Calculated properties

| compound | symmetry | theory | result |
|---|---|---|---|
| CuCr4SnSe8 | F-43m, #216 | DFT (r2SCAN) | Cu magnetic moment -0.09 Bohr magnetons; Cr magnetic moment 2.97 Bohr magnetons |
| LiVF3 | R3c, #161 | r²SCAN+U | V magnetic moment 2.28 Bohr magnetons |
| Y2Sc | R3m, #160 | DFT (r2SCAN) | Sc magnetic moment 0.40 Bohr magnetons |
| RbMnPuS3 | Cmcm, #63 | r²SCAN+rVV10 | Mn magnetic moment 4.03 Bohr magnetons; Pu magnetic moment -4.60 Bohr magnetons |
| La2MgAl2 | Cmmm | DFT (r2SCAN) | La magnetic moment 0.04 Bohr magnetons |
| Ce4N2S3 | C2/m | DFT (r2SCAN) | N magnetic moment -0.04 Bohr magnetons |
| Cs3Rb2PuO6 | C2/m | r²SCAN+U | Pu magnetic moment 1.31 Bohr magnetons |
| Na4CrO4 | P-1 | r²SCAN+U | Cr magnetic moment 1.51 Bohr magnetons |